Simulation summary

1. bare hex-La2O3(0001), etch step *La + *OH + HBr(g) → *La-Br + H2O(g) (HBr turning OH into H2O; once the site has reacted with 1 HBr), periodic slab with a lateral area of 1.20 nm²: r²SCAN+rVV10 ZPE(separated products) − ZPE(separated reactants) 0.08 eV
2. Al2O3(0001) (α phase, bare surface), etch step HBr(g) → Br (on 1 Al) + H (on 1 O), with the surface's O-Al and O-Al formed (HBr splitting its H-Br bond, starting over Al and O), lateral cell area of 1.37 nm²: r²SCAN+rVV10 ΔZPE of reaction (separated reactants → product) 0.18 eV